Calculated properties

LAK on r²SCAN geometries run on amorphous InGaZnO4 (cooled at 3 K/ps), Zn atom (bonded to 4 O; 2.72 Å from the defect) at interstitial H (charge -1; as H on metal; nearest metals Zn at 1.6 Å, Zn at 1.9 Å, In at 2.5 Å, Zn at 2.7 Å and In at 2.8 Å) (remark: such values missed their lab check; a learned potential made the glass; usually not the lowest form at this charge; includes a lasting rearrangement of the glass) finished: ⁶⁷Zn quadrupolar coupling constant C_Q = 11.9 MHz